At the LAK on r2SCAN geometries level, an O atom (bonded to 3 In and 1 Ga; 2.59 Å from the defect) at an O vacancy (charge 0; the missing O was bonded to 2 In, 1 Ga and 1 Zn; nearest metals Zn at 1.8 Å, In at 1.9 Å, In at 2.7 Å, Ga at 3.3 Å and Ga at 3.5 Å) in amorphous InGaZnO4 (cooled at 270 K/ps) (remark: such values missed their lab check; a learned potential made the glass; includes a lasting rearrangement of the glass) shows a ¹⁷O QCC (C_Q) of 2.58 MHz.